First-principles data

* amorphous Si3N4 with 4.3 NH2 and 4.3 NH per nm², reaction NH2* + tBuCOOH → O2CtBu* + NH3 (tBuCOOH = pivalic acid), 1.16 nm² cell, gas at 10 Pa: transition-state theory on HSE06-D3(BJ)//r2SCAN+rVV10 (remark: r2SCAN+rVV10 missed its lab check on sticking probabilities; its edge-sharing tetrahedra may be unusually reactive; one patch of a glass that a learned potential made; the slab has a lower form) k_B T² d ln k/dT for the reaction from the adsorbed state at 250 °C 0.89 eV, common logarithm of the forward reaction rate coefficient (per second, from the adsorbed state) at 250 °C 4.6, log10(k_rev/s⁻¹) at 250 °C 5.9, lg of the reactive collision probability at the surface at 250 °C -3.4
* amorphous SiO2 film surface with an areal OH density of 4.1/nm², reaction O-H* + RuCp2 → O-Ru(C5H5)* + CpH (RuCp2 = bis(cyclopentadienyl)ruthenium) at a full inhibitor layer of trimethoxy(propyl)silane (bound by Si(nPr)(OMe)3 + H* → SiC5H13O2* + CH4O; 2.8 per nm²), less one molecule per cell,, supercell area 1.45 nm², p_gas = 10 Pa: transition-state theory on optB88-vdW//r2SCAN+rVV10 (remark: not checked against measurements; one patch of a glass that a learned potential made; the slab has a lower form; with estimated vibrations) k_B T² d ln k/dT for the reaction from the adsorbed state at 250 °C 2.35 eV, common logarithm of the forward reaction rate coefficient (per second, from the adsorbed state) at 250 °C -11.1, log10(k_rev/s⁻¹) at 250 °C 4.2, −k_B d ln k_des/d(1/T) of the gaseous product at 250 °C 0.99 eV, lg(k_des/s⁻¹) for gaseous product desorption, T = 250 °C 8.4, lg of the reactive collision probability at the surface at 250 °C -19.2